Computed values

[TASK] germanium vacancy (V_Ge) near the interface of SiO₂ with (110)-oriented Si₀.₇₅Ge₀.₂₅ biaxially strained to match silicon, 8.7 Å into the Si0.75Ge0.25 from interface 1, at a site bonded to 2 Ge + 2 Si (remark: one site in one model; shallow levels aren't counted): charge state with minimum formation energy at the Si₀.₇₅Ge₀.₂₅ VBM = 0.00 e, stable charge q at the Si₀.₇₅Ge₀.₂₅ conduction-band edge Fermi level position = -2 e
[HSE06] B on Si's site near the interface of HfO2/SiO2 on Si0.75Ge0.25(001) strained to Si, 0.0 Å into the Si0.75Ge0.25 from interface 1, the upper (001) face of Si0.75Ge0.25 against SiO2 (remark: one site in one model; shallow levels aren't counted): charge state with minimum formation energy at the Si₀.₇₅Ge₀.₂₅ VBM = 0.00 e, stable charge q at the Si₀.₇₅Ge₀.₂₅ conduction-band edge Fermi level position = -1 e